{"compound": "tetragonal Cl4I2Rb2Te", "space_group": "I4/m, No. 87", "method": "r²SCAN", "total (electronic + ionic) dielectric constant": 7.3}